We ran r2SCAN on GdPd [Cmcm] and found that its ρ_calc is 9.58 g/cm³, its decomposition energy (negative if stable) is -63 meV per atom, its atomisation energy per atom is 4.91 eV per atom and its DOS at the Fermi level is 0.66 per eV per atom.
We ran PBE on La2ScAg [Fm-3m] and found that its ρ_calc is 6.10 g/cm³, its atomisation energy per atom is 3.75 eV per atom and its DOS at the Fermi level is 1.11 per eV per atom.
We ran r2SCAN on hexagonal LiAcRh₄ [P6̄m2, no. 187] and found that its ρ_calc is 10.23 g/cm³, its atomisation energy per atom is 4.84 eV per atom and its DOS at the Fermi level is 0.924 per eV per atom.
We ran r2SCAN on EuSiF [R-3m] and found that its ρ_calc is 5.80 g/cm³, its decomposition energy (negative if stable) is 69 meV per atom, its atomisation energy per atom is 4.84 eV per atom and its DOS at the Fermi level is 0.44 per eV per atom.
When Ba2Be3O5 [P321] is calculated with r2SCAN+rVV10, the ρ_calc is 4.67 g/cm³ and the atomisation energy per atom is 5.99 eV per atom.
We ran r2SCAN on orthorhombic Pr₂Pt [Pnma, no. 62] and found that its ρ_calc is 9.41 g/cm³, its decomposition energy (negative if stable) is 0 meV per atom and its DOS at the Fermi level is 1.09 per eV per atom.
We ran r2SCAN on hexagonal W₂CO₂ [P6̄m2, no. 187] and found that its ρ_calc is 11.77 g/cm³, its decomposition energy (negative if stable) is 37 meV per atom, its atomisation energy per atom is 7.14 eV per atom and its DOS at the Fermi level is 0.06 per eV per atom.
We ran r2SCAN on hexagonal Cs₂Mg₂(SO₄)₃ [P6₃, no. 173] and found that its ρ_calc is 3.67 g/cm³, its decomposition energy (negative if stable) is 42 meV per atom and its atomisation energy per atom is 4.56 eV per atom.
Experiment gives LiSrAlF6 (P-31c) a density of 3.45 g/cm³ (trigonal, 300 K). We ran r2SCAN on LiSAF (LiSAF) and found that its ρ_calc is 3.43 g/cm³, its decomposition energy (negative if stable) is -5 meV per atom and its atomisation energy per atom is 5.23 eV per atom.
We ran r2SCAN on trigonal BiIn₁₁Ge₁₂O₄₂ [P3̄m1, no. 164] and found that its ρ_calc is 7.15 g/cm³, its decomposition energy (negative if stable) is 8 meV per atom and its atomisation energy per atom is 4.76 eV per atom.
We ran r2SCAN on ZrTiSb [I4/mmm] and found that its ρ_calc is 7.01 g/cm³.
When hexagonal Sr₂Au₃TaO₆ [P6₃22, no. 182] is calculated with r2SCAN, the ρ_calc is 8.51 g/cm³, the decomposition energy (negative if stable) is 108 meV per atom and the atomisation energy per atom is 5.29 eV per atom.